First-principles data

When a Ga atom (bonded to 4 O; to 5 O without the defect; 2.24 Å from the defect) at an O vacancy (charge +2; the missing O was bonded to 2 Ga and 2 Zn; nearest metals Zn at 2.1 Å, Ga at 2.2 Å, Ga at 2.5 Å, Zn at 2.6 Å and Zn at 3.1 Å) in amorphous gallium zinc oxide with an atomic Ga:Zn ratio of 1:2 is calculated with r²SCAN (remark: not checked against measurements; a learned potential made the glass; includes a lasting rearrangement of the glass; without the cell's charged background, about 0.2 eV higher per unit of positive charge; with the core hole its sign may differ), the initial-state Ga 1s binding-energy shift (relative to its element's mean in the defect-free film) is 0.66 eV and the initial-state Ga 1s binding-energy shift (relative to the same atom without the defect) is 0.22 eV.
When a Ga atom (bonded to 4 O; 2.97 Å from the defect) at interstitial H (charge +1; as a hydroxyl; nearest metals In at 2.7 Å, In at 2.7 Å, In at 2.8 Å, Ga at 3.0 Å and Ga at 3.4 Å) in amorphous In-Ga oxide (In:Ga = 1:1) is calculated with r²SCAN (remark: not checked against measurements; a learned potential made the glass; without the cell's charged background, about 0.2 eV higher per unit of positive charge; with the core hole its sign may differ), the initial-state Ga 1s binding-energy shift (relative to its element's mean in the defect-free film) is -0.02 eV and the initial-state Ga 1s binding-energy shift (relative to the same atom without the defect) is 0.26 eV.
When a Ga atom (bonded to 4 O; 3.47 Å from the defect) at interstitial H (charge +1; as a hydroxyl; nearest metals Ga at 2.5 Å, Ga at 2.5 Å, Ga at 3.3 Å, Zn at 3.4 Å and Ga at 3.5 Å) in amorphous In-Ga-Zn oxide (In:Ga:Zn = 1:3:2) is calculated with r²SCAN (remark: not checked against measurements; a learned potential made the glass; without the cell's charged background, about 0.2 eV higher per unit of positive charge; with the core hole its sign may differ), the initial-state Ga 1s binding-energy shift (relative to its element's mean in the defect-free film) is 0.42 eV and the initial-state Ga 1s binding-energy shift (relative to the same atom without the defect) is 0.00 eV.
We ran r²SCAN on a Ga atom (bonded to 4 O; 3.67 Å from the defect) at interstitial H (charge -1; as a hydroxyl; nearest metals In at 2.5 Å, In at 2.5 Å, Zn at 2.5 Å, In at 2.8 Å and In at 3.0 Å) in amorphous In-Ga-Zn oxide (In:Ga:Zn = 4:1:1) (remark: not checked against measurements; a learned potential made the glass; metals trap two of the electrons, and in HSE06 such forms are almost never as stable as charge +1; includes a lasting rearrangement of the glass; without the cell's charged background, about 0.2 eV higher per unit of positive charge; with the core hole its sign may differ) and found that its initial-state Ga 1s binding-energy shift (relative to its element's mean in the defect-free film) is 0.23 eV and its initial-state Ga 1s binding-energy shift (relative to the same atom without the defect) is 0.09 eV.
When a Ga atom (bonded to 4 O; 3.65 Å from the defect) at an O vacancy (charge +2; the missing O was bonded to 2 Ga and 1 Zn; nearest metals Ga at 1.9 Å, Zn at 2.0 Å, Ga at 2.7 Å, Ga at 3.3 Å and Zn at 3.4 Å) in amorphous gallium zinc oxide with an atomic Ga:Zn ratio of 1:1 is calculated with r²SCAN (remark: not checked against measurements; a learned potential made the glass; without the cell's charged background, about 0.2 eV higher per unit of positive charge; with the core hole its sign may differ), the initial-state Ga 1s binding-energy shift (relative to its element's mean in the defect-free film) is 0.26 eV and the initial-state Ga 1s binding-energy shift (relative to the same atom without the defect) is 0.06 eV.
When a Ga atom (with a share of the trapped electrons; neighbours O at 1.89, 1.90 and 1.97 Å; nearest metal Ga at 2.43 Å; 1.75 Å from the defect) at an O vacancy holding one H (charge -1; as H on metal; the missing O was bonded to 3 Ga; nearest metals Ga at 1.2 Å, Ga at 1.8 Å, Ga at 2.8 Å, Ga at 2.9 Å and Zn at 3.5 Å) in amorphous Ga-Zn oxide (Ga:Zn = 2:1) is calculated with r²SCAN (remark: not checked against measurements; a learned potential made the glass; metals trap two of the electrons; without the cell's charged background, about 0.2 eV higher per unit of positive charge; with the core hole its sign may differ), the initial-state Ga 1s binding-energy shift (relative to its element's mean in the defect-free film) is -0.03 eV and the initial-state Ga 1s binding-energy shift (relative to the same atom without the defect) is -0.07 eV.
We ran r²SCAN on a Ga atom (bonded to 5 O; 2.32 Å from the defect) at interstitial H (charge -1; as a hydroxyl; nearest metals Ga at 2.3 Å, Zn at 2.4 Å, In at 2.7 Å, Zn at 2.8 Å and In at 2.9 Å) in amorphous indium gallium zinc oxide with an atomic ratio of In:Ga:Zn = 5:1:3 (remark: not checked against measurements; a learned potential made the glass; it may ionize in a larger cell; metals trap two of the electrons, and in HSE06 such forms are almost never as stable as charge +1; includes a lasting rearrangement of the glass; without the cell's charged background, about 0.2 eV higher per unit of positive charge; with the core hole its sign may differ) and found that its initial-state Ga 1s binding-energy shift (relative to its element's mean in the defect-free film) is -0.35 eV and its initial-state Ga 1s binding-energy shift (relative to the same atom without the defect) is 0.06 eV.
When a Ga atom (bonded to 4 O; to 5 O without the defect; 3.02 Å from the defect) at an O vacancy (charge +2; the missing O was bonded to 1 In and 2 Ga; nearest metals Ga at 1.7 Å, Ga at 2.3 Å, In at 2.5 Å, Ga at 3.0 Å and Ga at 3.2 Å) in amorphous In-Ga oxide (In:Ga = 1:5) is calculated with r²SCAN (remark: not checked against measurements; a learned potential made the glass; without the cell's charged background, about 0.2 eV higher per unit of positive charge; with the core hole its sign may differ), the initial-state Ga 1s binding-energy shift (relative to its element's mean in the defect-free film) is 0.32 eV and the initial-state Ga 1s binding-energy shift (relative to the same atom without the defect) is 0.07 eV.
When a Ga atom (bonded to 4 O; 3.99 Å from the defect) at an O vacancy holding one H (charge +1; as H on metal; the missing O was bonded to 3 Ga; nearest metals Ga at 1.9 Å, Ga at 2.2 Å, Ga at 2.2 Å, Ga at 3.2 Å and Ga at 3.4 Å) in a-Ga2O3 is calculated with r²SCAN (remark: not checked against measurements; a learned potential made the glass; without the cell's charged background, about 0.2 eV higher per unit of positive charge; with the core hole its sign may differ), the initial-state Ga 1s binding-energy shift (relative to its element's mean in the defect-free film) is -0.02 eV and the initial-state Ga 1s binding-energy shift (relative to the same atom without the defect) is -0.15 eV.
When a Ga atom (bonded to 4 O; 2.67 Å from the defect) at interstitial H (charge -1; as a hydroxyl; nearest metals In at 2.6 Å, Ga at 2.7 Å, In at 2.8 Å, Ga at 2.8 Å and In at 2.8 Å) in amorphous In-Ga-Zn oxide (In:Ga:Zn = 2:2:1) is calculated with r²SCAN (remark: not checked against measurements; a learned potential made the glass; metals trap two of the electrons, and in HSE06 such forms are almost never as stable as charge +1; includes a lasting rearrangement of the glass; without the cell's charged background, about 0.2 eV higher per unit of positive charge; with the core hole its sign may differ), the initial-state Ga 1s binding-energy shift (relative to its element's mean in the defect-free film) is -0.11 eV and the initial-state Ga 1s binding-energy shift (relative to the same atom without the defect) is 0.11 eV.
We ran r²SCAN on a Ga atom (with a share of the trapped electrons; neighbours O at 1.89, 1.90 and 1.90 Å; nearest metal Zn at 2.65 Å; 2.68 Å from the defect) at interstitial H (charge -1; as a hydroxyl; nearest metals In at 2.6 Å, In at 2.6 Å, Ga at 2.7 Å, In at 2.7 Å and Ga at 3.0 Å) in amorphous indium gallium zinc oxide with an atomic ratio of In:Ga:Zn = 3:2:1 (remark: not checked against measurements; a learned potential made the glass; it may ionize in a larger cell; metals trap two of the electrons, and in HSE06 such forms are almost never as stable as charge +1; without the cell's charged background, about 0.2 eV higher per unit of positive charge; with the core hole its sign may differ) and found that its initial-state Ga 1s binding-energy shift (relative to its element's mean in the defect-free film) is -0.03 eV and its initial-state Ga 1s binding-energy shift (relative to the same atom without the defect) is 0.02 eV.
We ran r²SCAN on a Ga atom (bonded to 5 O; to 4 O without the defect; 3.41 Å from the defect) at interstitial H (charge -1; as a hydroxyl; nearest metals Zn at 2.4 Å, Ga at 2.5 Å, Ga at 2.5 Å, Ga at 2.6 Å and Zn at 3.3 Å) in amorphous In-Ga-Zn oxide (In:Ga:Zn = 2:1:3) (remark: not checked against measurements; a learned potential made the glass; metals trap two of the electrons, and in HSE06 such forms are almost never as stable as charge +1; includes a lasting rearrangement of the glass; without the cell's charged background, about 0.2 eV higher per unit of positive charge; with the core hole its sign may differ) and found that its initial-state Ga 1s binding-energy shift (relative to its element's mean in the defect-free film) is 0.08 eV and its initial-state Ga 1s binding-energy shift (relative to the same atom without the defect) is -0.25 eV.
When a Ga atom (bonded to 3 O; to 4 O without the defect; 1.53 Å from the defect) at an O vacancy holding one H (charge -1; as H on metal; the missing O was bonded to 1 In, 1 Ga and 2 Zn; nearest metals Ga at 1.5 Å, Zn at 1.9 Å, In at 2.0 Å, Zn at 2.7 Å and Zn at 2.8 Å) in amorphous indium gallium zinc oxide with an atomic ratio of In:Ga:Zn = 5:1:6 is calculated with r²SCAN (remark: not checked against measurements; a learned potential made the glass; it may ionize in a larger cell; metals trap two of the electrons, and in HSE06 such forms are almost never as stable as charge +1; without the cell's charged background, about 0.2 eV higher per unit of positive charge; with the core hole its sign may differ), the initial-state Ga 1s binding-energy shift (relative to its element's mean in the defect-free film) is 0.14 eV and the initial-state Ga 1s binding-energy shift (relative to the same atom without the defect) is 0.31 eV.
We ran r²SCAN on a Ga atom (bonded to 5 O; to 4 O without the defect; 3.78 Å from the defect) at an O vacancy holding one H (charge +1; as H on metal; the missing O was bonded to 3 In and 1 Ga; nearest metals In at 2.0 Å, In at 2.4 Å, Ga at 2.5 Å, In at 2.6 Å and In at 2.8 Å) in amorphous indium gallium oxide with an atomic In:Ga ratio of 3:1 (remark: not checked against measurements; a learned potential made the glass; includes a lasting rearrangement of the glass; without the cell's charged background, about 0.2 eV higher per unit of positive charge; with the core hole its sign may differ) and found that its initial-state Ga 1s binding-energy shift (relative to its element's mean in the defect-free film) is -0.29 eV and its initial-state Ga 1s binding-energy shift (relative to the same atom without the defect) is 0.12 eV.
We ran r²SCAN on a Ga atom (bonded to 5 O; 3.25 Å from the defect) at interstitial H (charge -1; as H on metal; nearest metals Ga at 1.6 Å, Zn at 2.2 Å, Zn at 2.8 Å, Ga at 2.9 Å and Ga at 3.0 Å) in amorphous Ga-Zn oxide (Ga:Zn = 5:1) (remark: not checked against measurements; a learned potential made the glass; usually not the lowest form at this charge; without the cell's charged background, about 0.2 eV higher per unit of positive charge; with the core hole its sign may differ) and found that its initial-state Ga 1s binding-energy shift (relative to its element's mean in the defect-free film) is 0.06 eV and its initial-state Ga 1s binding-energy shift (relative to the same atom without the defect) is 0.11 eV.
When a Ga atom (neighbours O at 1.81, 1.82 and 1.83 Å; H at 1.65 Å; nearest metal Zn at 2.89 Å; 1.65 Å from the defect) at an O vacancy holding two H (charge 0; as two H on metals; the missing O was bonded to 1 Ga and 3 Zn; nearest metals Ga at 1.8 Å, Zn at 2.0 Å, Zn at 2.7 Å, Zn at 2.8 Å and Zn at 3.1 Å) in amorphous gallium zinc oxide with an atomic Ga:Zn ratio of 1:5 is calculated with r²SCAN (remark: not checked against measurements; a learned potential made the glass; with the core hole its sign may differ), the initial-state Ga 1s binding-energy shift (relative to its element's mean in the defect-free film) is 0.02 eV and the initial-state Ga 1s binding-energy shift (relative to the same atom without the defect) is 0.58 eV.